Calculated properties

DFT-LDA predicts that Al2PAs (space group P3m1) has a me* of 0.32 m₀.
r²SCAN predicts that Ga2Al3As5 (space group I-4m2) (at 6 GPa) (remark: doubtful) has a me* of 0.33 m₀.